Calculations on the etch step (*GeF)(*Si)2SiF + HF(g) → (*GeF)(*Si)SiF2 + *SiH (HF breaking the Si-Si back bond) on F-covered Si0.5Ge0.5(100) surface (2×1, 1 F on each dimer atom) (at the Si that starts bonded to F at 1.60, Si at 2.35, Si at 2.36 and Ge at 2.47 Å, whose 2.36 Å bond breaks, 1.22 nm² cell) with r2SCAN+rVV10 (remark: one random arrangement of the alloy) yield a zero-point energy correction to the barrier relative to the adsorbed reactant of -0.11 eV, a ΔZPE (separated reactants → TS) of -0.03 eV, a ZPE correction to E_ads (before reaction) of 0.07 eV and a zero-point energy correction to the reaction energy relative to the separated reactants of 0.02 eV.
Calculations on the dissociation of adsorbed SiBr3CH3 into adsorbed SiBr2CH3 and Br on Mo(110) with RPBE//rev-vdW-DF2 (remark: further bonds break past the saddle; the reactant is unbound in this method, so this means little) yield a forward activation barrier from the adsorbed reactant of 0.05 eV.
With optB88-vdW//r2SCAN+rVV10, we obtain for the reaction O-H* + AlEt3 → O-AlEt2* + C2H6 (AlEt3 = triethylaluminium) on amorphous SiO2 with 4.1 OH per nm² (1.45 nm² cell) (remark: r2SCAN+rVV10 missed its lab check on barriers; one patch of a glass that a learned potential made; the slab has a lower form) an Ea from the adsorbed state of 0.12 eV and an energy of the transition state with respect to the separated reactants of -1.11 eV.
With ωB97M-V without VV10//ωB97X-D3(BJ), we obtain for gaseous TiClI (name: chloroiodotitanium) (remark: not checked against measurements) a mean static electronic polarizability volume α′ of 12.8 Å3.
Calculations on the gas-phase dissociation SiH3(OtBu) → SiH3 + OtBu with r2SCAN-D4//ωB97X-D3(BJ) (remark: not checked against measurements) yield a ΔE_diss(0 K) of 4.40 eV.
Calculations on CuSe2 in Pa-3 (r2SCAN structure) with PBEsol + Boltzmann transport with a constant mean free path (remark: not checked against measurements) yield a transverse ordinary magnetoresistance Δρ/ρ0 (three-axis mean, B × mean free path = 100 T·nm) of 0.84 %, a transverse ordinary magnetoresistance Δρ/ρ0 (three-axis mean, B × mean free path = 1000 T·nm) of 26 %, a longitudinal orbital magnetoresistance Δρ/ρ at Bℓ = 100 T nm, averaged over three axes of 0.43 % and a longitudinal orbital magnetoresistance Δρ/ρ at Bℓ = 1000 T nm, averaged over three axes of 6.5 %.
With DFT (r2SCAN), we obtain for Si on a Co site at the Σ5 (310)[001] symmetric tilt grain boundary of CaF2-type CoSi2 (one antisite atom per 0.89 nm²) (remark: not checked against measurements) an energy change on moving the solute from a substitutional site in bulk CoSi2 to the most stable segregation site of -1.24 eV.
Calculations on interstitial H in amorphous In-Ga-Zn oxide (In:Ga:Zn = 3:1:2) (mean over O sites bonded to 2 In + 1 Ga + 1 Zn) with DFT (r2SCAN) (remark: a learned potential made the glass; not checked against measurements) yield an E − ⟨E⟩ over O sites at q = +1 of 0.16 eV.
Calculations on an ordered monolayer of the phosphonic acid C6H7O3P (R-PO(OH)2 → RPO3* + H2, R = phenyl) on bare Ru(0001) (3.97 molecules per nm², 2 per cell) with optB88-vdW on rev-vdW-DF2 geometries (remark: this kind of calculation missed its lab check; such changes were mostly too negative; noisy by about 0.05 eV) yield a work function shift ΔΦ on coating of -1.27 eV.
Calculations on the gas-phase dissociative ionization e⁻ + nPrSH → CH3CH2CHSH + H⁺ + 2 e⁻ (parent molecule: 1-propanethiol) with ωB97M-V//ωB97X-D3(BJ) (remark: not checked against measurements) yield a 0 K thermochemical threshold energy of 17.42 eV.
With HSE06 ΔSCF on r2SCAN geometries, we obtain for an O atom (neighbours Zn at 1.95 Å (which has 4 O), Zn at 1.96 Å (5 O), In at 2.13 Å (5 O); 2.34 Å from the defect) at interstitial H (charge -1; as H on metal; nearest metals Zn at 1.7 Å, Zn at 1.8 Å, Zn at 2.2 Å, Zn at 2.7 Å and Zn at 2.9 Å) in amorphous In-Ga-Zn-O (In:Ga:Zn = 1:1:4) (remark: not checked against measurements; a learned potential made the glass; usually not the lowest form at this charge; without the cell's charged background, about 0.2 eV higher per unit of positive charge) an oxygen 1s core-level binding energy minus its mean value in the film without defects of -0.97 eV.
With rev-vdW-DF2 on r2SCAN+rVV10 geometries, we obtain for one Ag atom on free-standing monolayer 1H-MoS2 with one S vacancy in the upper face, at 4% biaxial tension (remark: not checked against measurements; from below, a trap on the path costs more to leave) a ΔE‡ for downward passage through the sheet, relative to the landing site on the upper face of 4.10 eV and a through-layer migration barrier for an atom landing on the lower face, relative to its landing site of 2.58 eV.
Calculations on a single gas-phase pair of neutral B and Ar atoms (lowest electronic state found, positive if the Ar end is positive) with scalar-relativistic r2SCAN yield a dipole moment at R = 0.3 Å of -4.30 D, a dipole moment at R = 0.35 Å of -4.11 D, a dipole moment at R = 0.4 Å of -3.93 D, a dipole moment at R = 0.45 Å of -3.78 D, a dipole moment at R = 0.5 Å of -3.64 D and a dipole moment at R = 0.6 Å of -0.03 D.
Calculations on Fe on Ga's site in ZnInGaO4 in R3m (ordered model, neutral, 5 unpaired electrons, 1e20 defects/cm³) with r2SCAN + T-matrix and Boltzmann transport (remark: this method missed its lab check; leaves out scattering by the defect's spin or reorientation; the real, disordered material conducts heat much less well) yield an average inverse relaxation time for phonon-defect scattering at 0.5 THz (force-constant change ΔK only) of 0.00081 ns⁻¹, an average inverse relaxation time for phonon-defect scattering at 1 THz (force-constant change ΔK only) of 0.012 ns⁻¹, an average inverse relaxation time for phonon-defect scattering at 1.5 THz (force-constant change ΔK only) of 0.053 ns⁻¹, an average inverse relaxation time for phonon-defect scattering at 2 THz (force-constant change ΔK only) of 0.19 ns⁻¹, an average inverse relaxation time for phonon-defect scattering at 3 THz (force-constant change ΔK only) of 2.1 ns⁻¹ and an average inverse relaxation time for phonon-defect scattering at 4 THz (force-constant change ΔK only) of 4.5 ns⁻¹.
With CCSD(T)//ωB97X-D3(BJ), we obtain for the gas-phase dissociative electron attachment e⁻ + SiCpH2 → SiCpH + H⁻ (remark: not checked against measurements) a 0 K thermochemical threshold energy of 1.49 eV.
With ωB97M(2)//PBE0-D3(BJ), we obtain for the gas-phase reaction Pd(tfac)2 → Pd(tfac) + tfac (tfac: trifluoroacetylacetonato) (remark: not checked against measurements) a DH_298 (bond dissociation enthalpy) of 358.0 kJ/mol.
With DFT (r2SCAN), we obtain for a Zn atom (bonded to 4 O; 3.57 Å from the defect) at interstitial H (charge -1; as H on metal; nearest metals Zn at 1.6 Å, In at 2.0 Å, Zn at 2.8 Å, Zn at 3.5 Å and Zn at 3.6 Å) in amorphous In-Ga-Zn-O (In:Ga:Zn = 2:1:2) (remark: such values missed their lab check; a learned potential made the glass; usually not the lowest form at this charge) a nuclear quadrupole coupling constant C_Q of ⁶⁷Zn of -18.7 MHz and an asymmetry ηQ of the quadrupole coupling tensor of 0.83.
Calculations on a C atom (bonded to 3 H and In; one of 3 alike) of intact adsorbed InMe3 on (111) face of TiN with a full O adlayer, one-third H-capped, occupying the positions of the missing next N layer (coverage 1.08 per nm²) with r2SCAN ΔSCF on r2SCAN+rVV10 geometries (remark: not checked against measurements; an idealized termination) yield an initial-state part of the C 1s shift (relative to C bonded to 3 H and In in gaseous InMe3, after adding the adsorbate-free surface's work function) of -0.51 eV.
With DFT (r2SCAN), we obtain for an O atom (bonded to 2 In and 2 Zn; 2.68 Å from the defect) at an O vacancy (charge +2; the missing O was bonded to 2 In, 1 Ga and 1 Zn; nearest metals In at 2.0 Å, Zn at 2.3 Å, Ga at 2.3 Å, In at 2.7 Å and In at 3.4 Å) in amorphous In-Ga-Zn oxide (In:Ga:Zn = 4:2:3) (remark: not checked against measurements; a learned potential made the glass; the structure isn't a minimum in HSE06; without the cell's charged background, about 0.2 eV higher per unit of positive charge; with the core hole its sign may differ) an initial-state O 1s core-level shift (CLS) from the mean O binding energy in the defect-free film of 0.34 eV and an initial-state O 1s core-level binding energy shift relative to the same atom in the defect-free structure of 0.33 eV.
Calculations on Al(acac) adsorbed on Co(0001) (acac: acetylacetonate) with rev-vdW-DF2 yield a shortest Al-Co distance (adsorbate Al, surface Co) of 2.34 Å, a max. C-C bond length (adsorbate) of 1.49 Å, an intra-adsorbate Al–O bond length of 1.83 Å and an intra-adsorbate C–O bond length of 1.30 Å.
With scalar-relativistic LDA, we obtain for a single gas-phase pair of neutral C and Mn atoms (lowest electronic state found, head-on collision, by centre-of-mass energy) (remark: not checked against measurements) a r_min at 1 eV of 1.147 Å, a r_min at 3 eV of 1.109 Å, a r_min at 10 eV of 1.014 Å, a r_min at 30 eV of 0.875 Å, a r_min at 100 eV of 0.691 Å and a r_min at 300 eV of 0.518 Å.
With RPBE, we obtain for the Σ = 19 (116)[1-10] symmetrical tilt GB in fcc Cu (remark: the same calculation in r2SCAN missed its lab check; a lower structure may exist; may depend on the cell's size) a GB energy of 0.617 J/m^2.
Calculations on gaseous GeMe3(NCO) (name: (isocyanato)trimethylgermane) with binary-encounter-Bethe (BEB) theory on Hartree-Fock orbitals with an ωB97M-V threshold (remark: not checked against measurements) yield a σ_ion (total, electron impact, 12 eV) of 0.291 Å², a σ_ion (total, electron impact, 15 eV) of 1.26 Å², a σ_ion (total, electron impact, 20 eV) of 4.50 Å², a σ_ion (total, electron impact, 30 eV) of 9.71 Å², a σ_ion (total, electron impact, 50 eV) of 14.3 Å² and a σ_ion (total, electron impact, 70 eV) of 15.4 Å².
With r2SCAN+rVV10, we obtain for dicarbonyl(cyclopentadienyl)(ethyl)ruthenium adsorbed on OH-covered Cu2O(100) (5.6 bridging OH per nm²), a model for native Cu oxide (1.43 nm² cell) (remark: not checked against measurements) an adsorption energy of the intact molecule, negative when bound of -0.84 eV.